Computed values

## C$_{30}$H$_{28}$CuN$_{8}$O$_{6}$S$_{2}$ in P-1, #2
r²SCAN+rVV10 results
electrons per atom (filled shells, Cu 3d): 9.2
band centre from the valence band top (filled shells, Cu 3d): -2.18 eV
electrons per atom (filled shells, C 2p): 2.7
band centre from the valence band top (filled shells, C 2p): -5.21 eV
electrons per atom (filled shells, O 2p): 4.5
band centre from the valence band top (filled shells, O 2p): -3.96 eV